Calculated properties

With r2SCAN meta-GGA, we obtain for Li2AsP (P21/c) a ρ of 2.94 g/cm³, an E_compound − E_competing phases of 21 meV/atom and a cohesive energy of the solid of 2.93 eV atom⁻¹.
With r2SCAN meta-GGA, we obtain for Ag2 Mg5 Sb4 (P-42m) a formation energy per atom of -0.34 eV atom⁻¹.
Calculations on COF2 (Cmcm) with rev-vdW-DF2 yield a magnetic moment per atom of 0.00 μ_B/atom.
Calculations on B4 Mn1 Zr1 (P6/mmm) with r2SCAN meta-GGA yield a shear modulus μ of 196 GPa and a Young modulus of 454 GPa.